CaSn2I6 (space group R-3m)
functional: rev-vdW-DF2
density ρ: 4.71 g/cc
formation energy with respect to competing phases: 2 meV atom⁻¹

ScAgSn$_{2}$ intermetallic (space group #123)
functional: r2SCAN
density ρ: 7.50 g/cc
formation energy with respect to competing phases: 48 meV atom⁻¹
cohesive energy E$_{c}$: 3.65 eV/atom
N(E$_{F}$): 0.44 per eV per atom

Ag$_{2}$InBSe$_{4}$ (space group #82)
functional: r2SCAN
density ρ: 5.81 g/cc
formation energy with respect to competing phases: 32 meV atom⁻¹
cohesive energy E$_{c}$: 3.38 eV/atom

YFe intermetallic (space group #166)
functional: r²SCAN+rVV10
density ρ: 5.22 g/cc
formation energy with respect to competing phases: 170 meV atom⁻¹
cohesive energy E$_{c}$: 4.47 eV/atom
N(E$_{F}$): 0.86 per eV per atom

BaY2F8 (space group C2/m)
functional: r2SCAN
density ρ: 5.04 g/cc
formation energy with respect to competing phases: -6 meV atom⁻¹
cohesive energy E$_{c}$: 6.01 eV/atom
measured: density 5 g/cm³

La7GaTi8Sb8O48 (space group P312)
functional: PBEsol
density ρ: 5.64 g/cc
formation energy with respect to competing phases: 49 meV atom⁻¹

zinc-blende ZnTe
functional: r²SCAN+rVV10
density ρ: 5.70 g/cc
formation energy with respect to competing phases: -363 meV atom⁻¹
cohesive energy E$_{c}$: 2.63 eV/atom
measured: density 5.51 g/cm³ (cubic, 298 K), cohesive energy 104.6 kcal/mol (atomization energy per formula unit)

Ba16Sc7VMo8O48 (space group I4/mmm)
functional: r²SCAN+U
density ρ: 6.22 g/cc
formation energy with respect to competing phases: 8 meV atom⁻¹

Ga$_{2}$SiS (space group #115)
functional: r²SCAN+rVV10
density ρ: 3.87 g/cc
formation energy with respect to competing phases: 83 meV atom⁻¹
cohesive energy E$_{c}$: 3.79 eV/atom

rhodium platinum germanide (Rh$_{16}$Pt$_{7}$Ge) (space group #8)
functional: r2SCAN
density ρ: 15.04 g/cc
formation energy with respect to competing phases: 30 meV atom⁻¹
cohesive energy E$_{c}$: 5.50 eV/atom
N(E$_{F}$): 1.39 per eV per atom

ilmenite NiTiO3 (space group R-3)
functional: r²SCAN+U
density ρ: 5.07 g/cc
formation energy with respect to competing phases: -7 meV atom⁻¹
measured: density 5 g/cm³ (hexagonal, 298 K)

CuCd2GaTe4 (space group I-42m)
functional: r²SCAN+rVV10
density ρ: 5.88 g/cc
formation energy with respect to competing phases: 24 meV atom⁻¹
cohesive energy E$_{c}$: 2.86 eV/atom

WTe$_{3}$O$_{12}$ (space group #2)
functional: r²SCAN+rVV10
density ρ: 6.81 g/cc
formation energy with respect to competing phases: 10 meV atom⁻¹
cohesive energy E$_{c}$: 4.46 eV/atom

Bi₃CeS₆ (space group P2₁/m)
functional: r²SCAN+rVV10
density ρ: 6.19 g/cc
formation energy with respect to competing phases: 5 meV atom⁻¹
cohesive energy E$_{c}$: 3.99 eV/atom

calcium rhodium boride (Ca$_{7}$Rh$_{20}$B$_{14}$) (space group #69)
functional: r2SCAN
density ρ: 7.66 g/cc
formation energy with respect to competing phases: -2 meV atom⁻¹
cohesive energy E$_{c}$: 5.82 eV/atom
N(E$_{F}$): 0.20 per eV per atom

potassium silver tin selenide (K$_{2}$Ag$_{2}$SnSe$_{4}$) (space group #13)
functional: r²SCAN+rVV10
density ρ: 4.89 g/cc
formation energy with respect to competing phases: -2 meV atom⁻¹
cohesive energy E$_{c}$: 3.24 eV/atom
measured: K2Ag2SnSe4 (monoclinic): density 4.845 g/cm³ (single crystal, X-ray density)